r2SCAN+rVV10 run on rhombohedral Sc3Mg8 in R-3m, rhombohedral finished: spectral bandwidth of optical hyperbolicity = 0.00 eV, C* value in CIELAB colour space = 2, lightness L* = 83, a* value = 0.00, CIE 1976 colour parameter b* = 2, plasma energy (minimum over polarisation directions) = 2.96 eV
r²SCAN run on orthorhombic LaGeH(112) surface in Pnma, orthorhombic finished: vacuum work function = 3.21 eV